Formula  Space group  Method  Result
Ba2RhPdIn4  Amm2, orthorhombic  DFT (r2SCAN)  electrons per atom (filled shells, In 5s) 1.3; band centre from the Fermi level (filled shells, In 5s) -5.55 eV; electrons per atom (filled shells, In 5p) 2.3; band centre from the Fermi level (filled shells, In 5p) -2.46 eV
Cs3SrPb2F9  P-3m1  DFT (r2SCAN)  electrons per atom (filled shells, Cs 5p) 5.9; band centre from the valence band top (filled shells, Cs 5p) -7.48 eV; electrons per atom (filled shells, Pb 6s) 1.9; band centre from the valence band top (filled shells, Pb 6s) -5.06 eV; electrons per atom (filled shells, Pb 6p) 0.7; band centre from the valence band top (filled shells, Pb 6p) -4.08 eV